[HSE06 on r²SCAN geometries] rutile GeO₂ (P42/mnm) with Ce/(Ce+Ge) = 6.25% (2.2×10²¹ cm⁻³), neutral dopant superlattice, lattice fixed at the undoped r2SCAN value, D2h site, without SOC (remark: this method missed its lab check; another form is close in energy, and other methods may prefer it): computed doping-induced band gap change between the host-like band edges = 0.352 eV
[DD-PBE0 on HSE06 geometries] hexagonal boron nitride, O_N–Si_B complex, at the measured lattice, charge +1, spin 1/2, about Cs symmetry, nucleus: O with 2 B at 1.47 Å and 1 Si at 1.75 Å, part of the defect, 1.75 Å from the atom with the most spin: ¹⁷O isotropic hyperfine coupling constant = -74.2 MHz, anisotropic ¹⁷O hyperfine coupling constant b (A∥ = a + 2b) = -10.4 MHz, e²qQ/h for ¹⁷O = 4.96 MHz, atomic spin population (Voronoi partitioning) = 0.072 electrons
[DFT (r2SCAN)] rs-AlN with 8.33 cation% In and 8.33 cation% Lu, no applied stress, one SQS realization with cell contents Al₄₀In₄Lu₄N₄₈ (remark: the same calculation in r2SCAN+rVV10 missed its lab check): energy difference from the wurtzite phase, E − E_wurtzite = 427.0 meV per formula unit
[HSE06-D3(BJ)//r²SCAN+rVV10 with a ωB97M-V cluster correction] otherwise Cl-covered Ge(001) with a (2×1) reconstruction, reaction Ga(CH3)3(g) → Ga(CH3)2* + CH3* (dissociative adsorption) at the two atoms of one dimer (bare Ge and bare Ge), cell cross-section 2.56 nm² parallel to the surface (remark: not checked against measurements): overall reaction energy, from the separated reactants to the product = -2.60 eV
[LC-ωPBE-D3(BJ)/SMD//B3LYP-D4] HF-mediated hydrolysis of the Si–Br bond on halogen-etched silicon in aqueous media (cluster model: SiH(SiH₃)₂–Br), 3 added explicit waters, c(etchant) = 1 mol/L, along the associative path (remark: this method missed its lab check; counts from a minimum that may not be reached; rough, as its top isn't a saddle): Gibbs free energy barrier at 25 °C (largest rise from the reactants or any preceding minimum, including off-path minima) = 32.9 kJ/mol
[r²SCAN ΔSCF on r²SCAN+rVV10 geometries] bare (0001)-oriented cobalt surface, C atom (bonded to H, 2 C and Ru; one of 5 alike) of intact adsorbed RuCp2, surface coverage 1.19 nm⁻² (remark: not checked against measurements; partly dissociated, with a bond stretched by over 18%; at best metastable, as a reacted form is lower): work-function-corrected C 1s BE shift (adsorbate-free surface Φ added) relative to C bonded to H, 2 C and Ru in gas-phase Ru(C5H5)2 = -0.41 eV, initial-state part of the C 1s shift (relative to C bonded to H, 2 C and Ru in gaseous RuCp2, after adding the adsorbate-free surface's work function) = 1.95 eV, final-state (screening) part of the C 1s shift (relative to C bonded to H, 2 C and Ru in gaseous RuCp2, after adding the adsorbate-free surface's work function) = -2.36 eV
[rev-vdW-DF2] Ir(111), with a quarter layer of O in fcc hollows (2×2), band of the skeletal bend at CH bonded to two C and Ru (mixed with the antisymmetric Ru-C stretch of CH bonded to two C and Ru; 2 modes per cell) at the reacting site after the step RuCp2 → Ru(C5H5)* + C5H5*, 1.0 nm² cell (remark: such values missed their lab check in r2SCAN+rVV10; the product may have lower forms): harmonic band position averaged over modes with intensities as weights = 563 cm-1
[hybrid DFT (HSE06)] Si₂CN₄ (silicon carbodiimide nitride) in Aea2, orthorhombic, Co_Si (remark: this method missed its lab check on levels): photoluminescence linewidth at 300 K for recombination of a conduction-band electron with the defect in charge state -1 = 0.71 eV